Simulation summary

We ran HSE06 on r2SCAN geometries on a Zn atom (neighbours O at 1.83 and 2.09 Å; H at 1.63 Å; nearest metal In at 2.76 Å; 1.63 Å from the defect) at an O vacancy holding one H (charge 0; as H on metal; the missing O was bonded to 2 In and 1 Zn; nearest metals Zn at 1.7 Å, In at 2.3 Å, In at 2.4 Å, Ga at 3.2 Å and Ga at 3.7 Å) in amorphous InGaZnO4 with a low mass density of 4.75 g cm⁻³ (remark: a learned potential made the glass; this form is never the stable one in HSE06) and found that its atomic s spin population ρs in the PAW sphere is 0.001 electrons, its atomic p spin population (PAW sphere) is 0.022 electrons and its on-site d spin population (PAW sphere) is 0.010 electrons.
We ran PBEsol on perovskite SrZrO3 with 2 Sr replaced by Ca in a supercell of 8 formula units (one quasi-random cell, stress-free) (remark: not checked against measurements) and found that its relative energy ΔE referenced to 0.75 perovskite SrZrO3 and 0.25 perovskite CaZrO3 is 32.8 meV per formula unit.
We ran r2SCAN+rVV10 on an F atom (bonded to C; one of 3 alike) of intact adsorbed CF3COOH on bare (100)-oriented silicon surface with asymmetric dimers in a primitive (2×2) pattern (coverage 0.85 per nm²) (remark: at best metastable, as a reacted form is lower) and found that its F-C bond distance is 1.34 Å and its height h above the top non-H atom of the adsorbate-free slab is 2.6 Å.
When Si-site Sb (SbSi) in beta-Si3N4 (P63/m) (charge -1, Sb relaxed off the site, like an interstitial beside a vacancy) is calculated with r²SCAN, the distance of the antimony atom from its nominal lattice position is 1.70 Å.